[r²SCAN] Ba2Pd2In intermetallic [C2/c]: computed bandgap energy = 0.00 eV